First-principles data

La3ScO6 (Ia-3) by r²SCAN → magnetic moment 0.00 Bohr magnetons per atom
orthorhombic K3InSb2 (Ibam) by r²SCAN → magnetic moment 0.00 Bohr magnetons per atom